Simulation summary

HISS gives Pd2AgSe4 (#141) a mean density of states in a window of roughly ±0.4 eV centred on EF of 0.416 states/eV per atom. SCAN+rVV10 gives a lead-for-tin substitution in Sc6AlSn (#123) (1/4 substitution) a mean density of states in a window of roughly ±0.4 eV centred on EF of 1.425 states/eV per atom. PBEsol+U predicts that EuAl2Ge2 (#164) has a mean density of states in a window of roughly ±0.4 eV centred on EF of 0.208 states/eV per atom, a DOS spin polarization near EF of 27.48 % and a largest atomic spin magnetic moment of 6.715 μ_B. HISS predicts that a neutral Pt vacancy (site 2 of 4) in Pt9Zn2In (P4/mmm) (24-atom cell) has a mean density of states in a window of roughly ±0.4 eV centred on EF of 0.542 states/eV per atom. r²SCAN+D3(BJ) gives Ta substituting for W (site 1 of 3) in NbW3Se7Te (P3m1) (1 in 9) a mean density of states in a window of roughly ±0.4 eV centred on EF of 0.336 states/eV per atom. DFT (PBEsol) gives a neutral Nb vacancy in NbNiCuAl (F-43m) (32-atom cell) a mean density of states in a window of roughly ±0.4 eV centred on EF of 0.391 states/eV per atom. rev-vdW-DF2 predicts that La2RuSi (#160) (remark: doubtful: the average over energy may be far from the value at the Fermi level itself, and can even change the other way) has a mean density of states in a window of roughly ±0.4 eV centred on EF of 1.032 states/eV per atom. DFT (PBEsol) predicts that a fluorine-for-oxygen substitution (3-fold site) in MgRh2BiO6 (#146) (1/24 substitution) has a mean density of states in a window of roughly ±0.4 eV centred on EF of 0.304 states/eV per atom. hybrid DFT (HSE06) gives Ga substituting for Sn in Mo6SnSe8 (R-3) (1 in 4) (remark: doubtful: the cell isn't fully relaxed) a mean density of states in a window of roughly ±0.4 eV centred on EF of 0.291 states/eV per atom. DFT (r2SCAN) gives a molybdenum-for-tantalum substitution in C15 TaCr2 (with 25% molybdenum) a mean density of states in a window of roughly ±0.4 eV centred on EF of 1.090 states/eV per atom. DFT (r2SCAN) gives CaAuAlGe (R3m) a mean density of states in a window of roughly ±0.4 eV centred on EF of 0.264 states/eV per atom. HISS predicts that Hf3Zr3Ti2N8 (Cm) has a mean density of states in a window of roughly ±0.4 eV centred on EF of 0.289 states/eV per atom. DFT (r2SCAN) gives V3MnGa2C2 (#156) a mean density of states in a window of roughly ±0.4 eV centred on EF of 0.452 states/eV per atom, a DOS spin polarization near EF of -18.71 % and a largest atomic spin magnetic moment of 2.705 μ_B. MS1 predicts that La2Ni4GeP3 (#115) has a mean density of states in a window of roughly ±0.4 eV centred on EF of 0.508 states/eV per atom. hybrid DFT (HSE06) gives W9Sn2Pt16 (#5) (long dopant–dopant distance) a mean density of states in a window of roughly ±0.4 eV centred on EF of 0.469 states/eV per atom. AM05 predicts that Ti5Si4 (P41212) has a mean density of states in a window of roughly ±0.4 eV centred on EF of 0.643 states/eV per atom. DFT (PBEsol) gives a neutral Sb-on-Ag antisite (site 5 of 6) in Ag11CuSn3Sb (Pmm2) (32-atom cell) a mean density of states in a window of roughly ±0.4 eV centred on EF of 0.273 states/eV per atom. BEEF-vdW predicts that ordered TiTa0.5Nb0.5C2 (#166) has a mean density of states in a window of roughly ±0.4 eV centred on EF of 0.310 states/eV per atom. hybrid DFT (HSE06) gives Mg2InBi (#123) a mean density of states in a window of roughly ±0.4 eV centred on EF of 0.336 states/eV per atom. DFT (r2SCAN) predicts that a gold-for-zinc substitution in Cu2ZnSnSe3Te (#8) (1/4 substitution) has a mean density of states in a window of roughly ±0.4 eV centred on EF of 0.254 states/eV per atom. hybrid DFT (HSE06) predicts that a platinum-for-palladium substitution in PdAu3Ag5Sn3 (#156) (1/4 substitution) has a mean density of states in a window of roughly ±0.4 eV centred on EF of 0.287 states/eV per atom. N12 gives Nb13Rh3 (#38) a mean density of states in a window of roughly ±0.4 eV centred on EF of 0.880 states/eV per atom. r²SCAN+SOC gives a silver-for-palladium substitution (8-fold site) in YPd3Ga4 (#123) (with 8.33% silver) a mean density of states in a window of roughly ±0.4 eV centred on EF of 0.445 states/eV per atom. hybrid DFT (HSE06) gives a tin-for-zirconium substitution (site 4 of 4) in Zr5Te6 (#164) (1/15 substitution) a mean density of states in a window of roughly ±0.4 eV centred on EF of 0.440 states/eV per atom.